[RPBE//rev-vdW-DF2] dissociation of adsorbed N2O into adsorbed N2 and O on Mo(110) with 1.7 preadsorbed ethylbenzene molecules per nm², 1.75 nm² cell, PhEt: ethylbenzene (remark: it may split as it lands; the layer rearranges into a higher form than its reference, and a lower one may exist; the search may have missed a lower arrangement of the layer; no saddle was found on the path): energy of the proposed path's top above the adsorbed reactant = 0.17 eV
[LAK on r²SCAN geometries] amorphous In-Zn mixed oxide with a molar In-to-Zn ratio of 5:1, In atom (bonded to 6 O; 3.89 Å from the defect) at an O vacancy holding one H (charge +1; as H on metal; the missing O was bonded to 3 In; nearest metals In at 1.9 Å, In at 2.0 Å, In at 2.1 Å, In at 3.6 Å and In at 3.7 Å) (remark: such values missed their lab check, which had only other elements; a learned potential made the glass): quadrupole coupling C_Q of ¹¹⁵In = 169 MHz